{"formula": "ion-pair dissociation of gaseous SiO into Si⁺ and O⁻ by electron impact", "xc": "B2GP-PLYP-D3(BJ)//ωB97X-D3(BJ)", "remark": "not checked against measurements", "thermochemical threshold energy at 0 K [eV]": 14.73}